compound	symmetry	method	computed band gap [eV]
La3CoInS7	P63	HSE06	2.17
RbTl(SO4)2	R32	HSE06	3.89
Ni5Ga2Al	Cmmm	r²SCAN	0.00
Y7Rh2Te2	Imm2	r²SCAN	0.00
CePa2O7	R-3m	HSE06	2.94
Rb3Sc3SnSe8	R-3m	r²SCAN+rVV10	0.16
Mn3Cr2Te8	P-3m1	HSE06	0.00
RbCO2F	P21/m	r²SCAN	5.80
Sr3Sn2MoO9	C2/m	HSE06	1.83
AuGeSiP3	Cm	HSE06	0.00
Hg3Tl4O2	C2/m	HSE06	0.00
Rb3TeF7	P4/mbm	r²SCAN	4.27
LiYb(CO3)2	C2/c	HSE06	3.68
Cs2RhO3	Cmcm	HSE06	2.08
LiLa5Si4ON10	P1	r²SCAN	2.73
Sr8CaP6	R-3	r²SCAN+rVV10	0.88
FeV(PO4)2	P21/m	HSE06	2.25
NaZn2InTe4	I-42m	HSE06	1.92
K2AcRhO5	Immm	HSE06	0.00
Ag2ScAlTe4	I-4	HSE06	2.16
K2PaNpN4	P2/m	HSE06	2.07
Ca2RhGa3	P63/mmc	r²SCAN	0.00
K2UZr2Se6	C2/m	HSE06	0.00
Ba2Ta2O7	Cmcm	GW (G0W0@r²SCAN)	4.95
ScTiCu4Zn2	P4/mmm	r²SCAN	0.00
C24H16Cl2CuN2O4	P-1	r²SCAN+rVV10	1.70
CaPb2O2Br2	C2/m	HSE06	3.39
CaInBi	Pnma	HSE06	0.00
LiHgNpCl6	P312	HSE06	1.76
Ta2WRu	Fm-3m	r²SCAN	0.00
RbNiScCl6	P312	HSE06	4.59
Cs2ReI4Cl2	C2/m	r²SCAN+rVV10	1.58